DFT results

Sr5Si2Bi (I4/mcm) was studied in r²SCAN+rVV10, where its crystallographic density D_x equals 4.36 g/cc, its E_compound − E_competing phases equals -31 meV atom⁻¹, its cohesive energy per atom equals 3.47 eV/atom and its total density of states (TDOS) at E_F equals 0.05 per eV per atom.

Within r²SCANh, Ho3GaO6 (Cmc21) is found to have a crystallographic density D_x of 8.51 g/cc and an E_compound − E_competing phases of 1 meV atom⁻¹.

Within r²SCAN, Ag2Nb4O11 (Cc, #9) is found to have a crystallographic density D_x of 6.09 g/cc, an E_compound − E_competing phases of 4 meV atom⁻¹ and a cohesive energy per atom of 6.11 eV/atom.

YIr3P (I4mm, #107) was studied in r²SCAN, where its crystallographic density D_x equals 13.94 g/cc, its E_compound − E_competing phases equals -5 meV atom⁻¹ and its total density of states (TDOS) at E_F equals 0.51 per eV per atom.

Ag2CuSbSe4 (I-4, #82) was studied in r²SCAN+rVV10, where its crystallographic density D_x equals 5.87 g/cc, its E_compound − E_competing phases equals 36 meV atom⁻¹ and its cohesive energy per atom equals 3.16 eV/atom.

Y2Se (Cmcm) was studied in r²SCAN, where its crystallographic density D_x equals 5.09 g/cc, its E_compound − E_competing phases equals 17 meV atom⁻¹, its cohesive energy per atom equals 4.92 eV/atom and its total density of states (TDOS) at E_F equals 0.68 per eV per atom.

Within r²SCAN+rVV10, CaMgSn2As4 (I-4) is found to have a crystallographic density D_x of 4.25 g/cc, an E_compound − E_competing phases of 117 meV atom⁻¹ and a cohesive energy per atom of 3.36 eV/atom.

Within r²SCAN, Li4SrPt (Pmma) is found to have a crystallographic density D_x of 3.84 g/cc, an E_compound − E_competing phases of 53 meV atom⁻¹, a cohesive energy per atom of 2.59 eV/atom and a total density of states (TDOS) at E_F of 0.41 per eV per atom.

Within rev-vdW-DF2, Cs2(O2)Br (C2/m, #12) is found to have a crystallographic density D_x of 3.79 g/cc and an E_compound − E_competing phases of 36 meV atom⁻¹.

Within r²SCAN+rVV10, Sr3ErRhO6 (R-3c, #167) is found to have a crystallographic density D_x of 6.83 g/cc and an E_compound − E_competing phases of -65 meV atom⁻¹.

Within GGA-PBEsol, Co3InSn2 (P6/mmm, #191) is found to have a crystallographic density D_x of 8.87 g/cc, an E_compound − E_competing phases of 19 meV atom⁻¹ and a total density of states (TDOS) at E_F of 1.05 per eV per atom.

Within r²SCAN, Hf4ZnC2N (P63/mmc) is found to have a crystallographic density D_x of 12.04 g/cc, an E_compound − E_competing phases of 57 meV atom⁻¹ and a total density of states (TDOS) at E_F of 0.36 per eV per atom.

Within r²SCAN, Na2CN2 (I4/mmm, #139) is found to have a crystallographic density D_x of 1.66 g/cc, an E_compound − E_competing phases of 35 meV atom⁻¹ and a cohesive energy per atom of 4.41 eV/atom.

Within r²SCAN+U, Ba2Ti6O13 (C2/m, #12) is found to have a crystallographic density D_x of 4.74 g/cc and an E_compound − E_competing phases of -5 meV atom⁻¹.

Bi2TeS2 (Pnma, #62) was studied in r²SCAN+rVV10, where its crystallographic density D_x equals 7.15 g/cc, its E_compound − E_competing phases equals 43 meV atom⁻¹ and its cohesive energy per atom equals 3.10 eV/atom.

Within r²SCAN, MgZnSnO4 (P4122) is found to have a crystallographic density D_x of 5.64 g/cc, an E_compound − E_competing phases of -16 meV atom⁻¹ and a cohesive energy per atom of 4.68 eV/atom.

Within r²SCAN, Hf7TiO16 (P-1) is found to have a crystallographic density D_x of 9.49 g/cc, an E_compound − E_competing phases of 16 meV atom⁻¹ and a cohesive energy per atom of 7.67 eV/atom.

In the lab, FeTiO3 (ilmenite, R-3) shows a density of 4.7 g/cm³. Within r²SCAN+U, FeTiO3 (P-1) is found to have a crystallographic density D_x of 4.74 g/cc and an E_compound − E_competing phases of -15 meV atom⁻¹.

Zr2ZnAs (P21/m, #11) was studied in r²SCAN, where its crystallographic density D_x equals 7.21 g/cc, its E_compound − E_competing phases equals 38 meV atom⁻¹, its cohesive energy per atom equals 4.77 eV/atom and its total density of states (TDOS) at E_F equals 0.44 per eV per atom.

Within r²SCAN, Sr3Al2Ge4 (C2/m, #12) is found to have a crystallographic density D_x of 4.56 g/cc, an E_compound − E_competing phases of -1 meV atom⁻¹, a cohesive energy per atom of 3.71 eV/atom and a total density of states (TDOS) at E_F of 0.02 per eV per atom.

Within r²SCAN, Ca4Nb25O40 (P2/m, #10) is found to have a crystallographic density D_x of 5.87 g/cc, an E_compound − E_competing phases of 66 meV atom⁻¹, a cohesive energy per atom of 6.72 eV/atom and a total density of states (TDOS) at E_F of 0.13 per eV per atom.

Within r²SCAN+rVV10, NiInSb (F-43m, #216) is found to have a crystallographic density D_x of 8.26 g/cc, an E_compound − E_competing phases of 48 meV atom⁻¹, a cohesive energy per atom of 3.64 eV/atom and a total density of states (TDOS) at E_F of 0.34 per eV per atom.

Within r²SCAN+rVV10, Rb2TcBr6 (Fm-3m, #225) is found to have a crystallographic density D_x of 4.41 g/cc, an E_compound − E_competing phases of -117 meV atom⁻¹ and a cohesive energy per atom of 3.22 eV/atom.

TiSn2O4 (P42/mbc, #135) was studied in r²SCAN, where its crystallographic density D_x equals 5.38 g/cc, its E_compound − E_competing phases equals 23 meV atom⁻¹ and its cohesive energy per atom equals 5.43 eV/atom.

Within r²SCAN, Sc5Se3 (Pnma, #62) is found to have a crystallographic density D_x of 4.89 g/cc, an E_compound − E_competing phases of 134 meV atom⁻¹, a cohesive energy per atom of 4.71 eV/atom and a total density of states (TDOS) at E_F of 0.65 per eV per atom.

MgSc2Te4 (Fd-3m) was studied in r²SCAN+rVV10, where its crystallographic density D_x equals 4.74 g/cc, its E_compound − E_competing phases equals 8 meV atom⁻¹ and its cohesive energy per atom equals 4.21 eV/atom.

Measurements on Sr5Nb4O15 (phase not stated) find a density of 5.49 g/cm³ (from XRD lattice parameters). Sr5Nb4O15 (P-3m1, #164) was studied in r²SCAN, where its crystallographic density D_x equals 5.45 g/cc, its E_compound − E_competing phases equals 15 meV atom⁻¹ and its cohesive energy per atom equals 6.42 eV/atom.

Within r²SCAN, Co4MnS8 (C2/m, #12) is found to have a crystallographic density D_x of 4.48 g/cc, an E_compound − E_competing phases of 57 meV atom⁻¹, a cohesive energy per atom of 4.05 eV/atom and a total density of states (TDOS) at E_F of 0.37 per eV per atom.

When Ca6Al7O16F (I-43d) is measured, the density is 2732 kg/m³ (X-ray density). Within r²SCAN, Ca6Al7O16F (I-42d, #122) is found to have a crystallographic density D_x of 2.74 g/cc, an E_compound − E_competing phases of -5 meV atom⁻¹ and a cohesive energy per atom of 6.17 eV/atom.

Ti6TlBi (Amm2, #38) was studied in r²SCAN, where its crystallographic density D_x equals 7.76 g/cc, its E_compound − E_competing phases equals 24 meV atom⁻¹, its cohesive energy per atom equals 4.17 eV/atom and its total density of states (TDOS) at E_F equals 0.74 per eV per atom.

Within r²SCAN+U, NiNbO3 (P-1, #2) is found to have a crystallographic density D_x of 6.07 g/cc and an E_compound − E_competing phases of 204 meV atom⁻¹.

Within r²SCAN+rVV10, Li2SrGeTe4 (I-42m, #121) is found to have a crystallographic density D_x of 4.72 g/cc, an E_compound − E_competing phases of 6 meV atom⁻¹ and a cohesive energy per atom of 3.37 eV/atom.